{"compound": "α-Al2O3", "space_group": "R-3c", "system": "interstitial Ta, net spin 1 μB at charge 0 and 2 μB at charge -1, in a metastable form at charge 0", "method": "HISS", "remark": "one charge is never the lowest (negative U); the spin is unsure; this method missed its lab check", "transition level ε(0/-) measured from the VBM [eV]": 8.01, "transition level ε(0/-) measured down from the CBM [eV]": 1.44}
{"compound": "hexagonal La2O3", "space_group": "P-3m1", "system": "N on O's site next to a vacancy of O, charge -1, at a 4-fold site of O and a 6-fold site of O, Cs symmetry, atom: the defect's N, with 4 La as neighbours", "method": "DFT (r2SCAN)", "Einstein wavenumber ν̃_E in the stiffest direction with the remaining atoms held fixed [cm^-1]": 485, "ν̃_E (intermediate-stiffness axis, all other atoms fixed) [cm^-1]": 473, "single-atom vibrational frequency in the softest direction with all other atoms frozen [cm^-1]": 412}
{"compound": "Zn2SnO4 (P4122) with Hf at 3.1×10²¹ cm⁻³ on 12.5% of Zn sites", "system": "periodic supercell, dopant charge state q = 0, site next to 6 O, undoped r2SCAN cell parameters, site point group 1, SOC not included", "method": "DFT (r2SCAN)", "remark": "not checked against measurements; another form is close in energy, and other methods may prefer it", "average energy above the valence band maximum of the Hf d level in the conduction band [eV]": 5.56, "bottom of the Hf d level in the conduction band, measured from the valence band maximum [eV]": 4.53, "E_top − E_VBM for the Hf d level in the conduction band [eV]": 6.63, "Hf d-level occupancy (level in the CB) [%]": 0.0, "Hf contribution to the Hf d-derived level in the conduction band [%]": 43}
{"compound": "clean Ge(001)-(2×1)", "system": "reaction SiCl4(g) → SiCl3* + Cl* (dissociative adsorption; the two halves go to neighbouring atoms of two dimers in one row) at whichever two nearby dimer atoms give the lowest path (bare Ge and bare Ge), 2.56 nm² supercell", "method": "rev-vdW-DF2//r2SCAN+rVV10", "remark": "not checked against measurements", "pre-reaction adsorption energy, negative when bound [eV]": -0.39, "E(product) − E(separated reactants) [eV]": -1.32, "reaction energy ΔE, separated reactants → product, at the most favorable site found [eV]": -1.49}
{"compound": "beta-Ga2O3", "space_group": "C2/m", "system": "Ca on Ga's site next to a vacancy of Ga, on the Ga site with 4 O neighbours at a mean 1.84 Å and the Ga site with 6 O neighbours at a mean 2.00 Å, net spin 2 μB at charge 0 and 1 μB at charge -1", "method": "hybrid DFT (HSE06)", "remark": "the same atoms are lower as another defect", "transition level ε(0/-) measured from the VBM [eV]": 1.69, "transition level ε(0/-) measured down from the CBM [eV]": 2.52}
{"compound": "(11-20) hexagonal TaN surface", "space_group": "P-62m", "system": "ε-phase structure, 15.6 Å slab, relaxed in the 1×1 cell, cut between atomic planes 1.58 Å apart, with N outermost on one side and Ta on the other, on the side cut with N outermost, for the N atom 2.25 Å below the outermost atom", "method": "DFT (r2SCAN)", "remark": "may depend on the slab's thickness; r2SCAN probably overstates the clean faces' magnetism; the clean faces are a reconstruction, which may need heat to form", "outward displacement from the ideal bulk position [Å]": -0.04, "lateral displacement relative to the bulk-terminated position [Å]": 0.02, "net Bader charge [e]": -1.64, "nearest N–Ta separation [Å]": 2.005}
{"compound": "zinc-blende GaAs", "space_group": "F-43m", "system": "O on As's site next to interstitial H, charge +2, Cs symmetry", "method": "DFT (r2SCAN)", "length of the O–H bond at the defect center in a supercell of 64 lattice sites with single-k-point sampling [Å]": 0.972, "net spin magnetic moment [μB]": 0}
{"compound": "AlH(CH3)2(ads) → AlH(CH3)(ads) + CH3(ads) on mixed-terminated (Al/Ru) RuAl(110)", "method": "optB88-vdW//rev-vdW-DF2", "remark": "the same calculation in rev-vdW-DF2 missed its lab check; it probably has a faster way to split; the saddle is mainly another motion than the bond's breaking", "Ea from the adsorbed reactant [eV]": 0.07, "apparent activation energy relative to the gas-phase reactant [eV]": -2.61}
{"compound": "cubic HfC", "space_group": "Fm-3m", "system": "interstitial B (B_i) diffusion", "method": "PBEsol + harmonic transition-state theory on rescaled r2SCAN geometries and vibrations", "remark": "not checked against measurements; most of the impurity would be trapped at vacancies, so a measured diffusivity would be lower", "log10 diffusivity (m²/s, T = 100 °C)": -18.1, "log10 diffusivity (m²/s, T = 400 °C)": -13.1, "log10 diffusivity (m²/s, T = 800 °C)": -10.8, "diffusion Ea (local Arrhenius slope, 400 °C) [eV]": 0.83, "log10 of the diffusion pre-exponential factor D0 (m²/s) at 400 °C": -6.9}
{"compound": "reaction Rh(MeCp)* → Rh* + (MeCp)* on Rh(100)", "method": "harmonic transition-state theory on r2SCAN+rVV10//rev-vdW-DF2", "remark": "the same calculation in rev-vdW-DF2 missed its lab check on barriers", "300 °C reverse rate constant per site at unit coverages, log10(k/s⁻¹)": 9.7}
{"compound": "C", "space_group": "Fd-3m", "system": "Be on C's site next to interstitial H, charge -1, atom: C with 1 H at 1.12 Å, 3 C at 1.52 to 1.53 Å and 1 Be at 1.87 Å, 1.1 Å from the defect", "method": "r2SCAN ΔSCF", "remark": "such values missed their lab check; one k-point can split like atoms by about 0.3 eV", "initial-state contribution to the C 1s core-level shift relative to the perfect crystal [eV]": -1.31, "final-state relaxation contribution to the C 1s BE shift from the perfect-lattice value [eV]": -0.03}
{"compound": "aqueous conversion of [VO(C6H5O2)2(H2O)2]⁺ (distorted octahedral, singlet, ligand bound by 2 phenolic O and 1 phenolic OH, protonated at coordinated phenolic O and phenolic O) to [VO(C6H5O2)2(H2O)3]⁺ (octahedral, singlet, ligand bound by 2 phenolic O, protonated at phenolic O ×2)", "system": "balanced by liquid water; ligand, in any protonation state: catecholate", "method": "PBE0-D3(BJ)/SMD//B3LYP-D4 with no outer waters", "remark": "not checked against measurements", "standard Gibbs energy difference (products − reactants) at 25 °C [kJ mol⁻¹]": 28.0}